Calculated properties

formula  space group  system  functional  remark  result
Pd₃FeBi₂O₈  P-1, #2  for T = 300 K  r²SCAN+U  metallic, and in good metals electrons carry most of the heat; the lattice part leaves out scattering by electrons, so may be too high  lattice thermal conductivity 4.8 W/(m K); isotopically pure lattice thermal conductivity 4.8 W/(m K); lattice thermal conductivity in 100 nm grains 3.3 W/(m K); lattice thermal diffusivity 1.8 mm²/s; isochoric heat capacity 2.62 MJ/(m³ K); heat capacity weighted anharmonic linewidth percent of frequency 1.7
GaSc₃O₆  R-3, #148  for T = 300 K  r²SCAN  -  lattice thermal conductivity 13 W/(m K); isotopically pure lattice thermal conductivity 13 W/(m K); lattice thermal conductivity in 100 nm grains 7.6 W/(m K); lattice thermal diffusivity 4.6 mm²/s; isochoric heat capacity 2.75 MJ/(m³ K); heat capacity weighted anharmonic linewidth percent of frequency 1.5
GaBiCa₂O₆  P2₁/c, #14  for T = 600 K  r²SCAN  -  lattice thermal conductivity (a) 2.1 W/(m K); lattice thermal conductivity (b) 2.2 W/(m K); lattice thermal conductivity (c) 2.2 W/(m K)
Co2SiO4  Fd-3m  at 600 K  r²SCAN+U  -  lattice thermal conductivity 8.6 W/(m K); isotopically pure lattice thermal conductivity 8.7 W/(m K); lattice thermal conductivity in 100 nm grains 6.2 W/(m K); lattice thermal diffusivity 2.2 mm²/s; isochoric heat capacity 3.87 MJ/(m³ K); heat capacity weighted anharmonic linewidth percent of frequency 2.8